Calculations on triclinic LuAgV₄O₁₂ (lutetium silver vanadium oxide) (space group P1̄) with PBEsol yield a mean atomic volume of 14.6 Å³ per atom.
With PET-OMat-S (machine-learned potential), we obtain for monoclinic MnZnSe₂ (manganese zinc selenide) (space group C2/m) (+2% biaxial strain in the (001) plane) a mean atomic volume of 20.4 Å³ per atom.
With SevenNet-l3i5 (machine-learned potential), we obtain for tetragonal InGa₂Al₂As₅ (indium gallium aluminum arsenide) (space group I4̄m2) (+2% biaxial strain in the (001) plane) a mean atomic volume of 25.4 Å³ per atom.
Calculations on orthorhombic Si₃Ge₂C₃ (space group Cmm2) (-0.75% biaxial strain in the (001) plane) with PET-MAD-S 1.6 (machine-learned potential) yield a mean atomic volume of 13.2 Å³ per atom.
Calculations on rhombohedral TiBiAl₂O₆ (titanium bismuth aluminum oxide) (space group R32) with PBE yield a mean atomic volume of 10.4 Å³ per atom.
With PBE+D3(BJ), we obtain for trigonal W₂Mo₂S₃Se₅ (space group P3m1) (+0.75% biaxial strain in the (0001) plane) a mean atomic volume of 19.0 Å³ per atom.
Calculations on tetragonal Sr₂TiRuO₆ (strontium titanium ruthenium oxide) (space group I4/m) (+1.6% biaxial strain in the (001) plane) with PBEsol yield a mean atomic volume of 12.1 Å³ per atom.
Calculations on tetragonal Al₂PAs (space group P4̄m2) with LDA yield a mean atomic volume of 21.2 Å³ per atom.